[r²SCAN] Sr2Ir3ZnSi4 [P-4m2]: quadrupole coupling size (Zn) = 3.34 MHz, highest NQR line (Zn) = 1.00 MHz
[r²SCAN] Y2Pd6Sb3 [P-62m]: unscreened plasma energy of free electrons = 2.91 eV, lowest plasmon = 12.75 eV, plasmonic quality −ε1/ε2 at 633 nm = 0.13, sunlight absorbed by an opaque piece = 42 %, daylight through a 10 nm film = 28 %, width of hyperbolic range = 0.00 eV
[r²SCAN] Ni4IrZn5 [P4/mmm, No. 123]: elastic constant (C11) = 200 GPa, elastic constant (C12) = 185 GPa, elastic constant (C13) = 151 GPa, elastic constant (C33) = 249 GPa, elastic constant (C44) = 116 GPa, elastic constant (C66) = 130 GPa
[r²SCAN+rVV10] LaBiIn2Te4 [P2/m, No. 10]: energy of formation = -0.73 eV per atom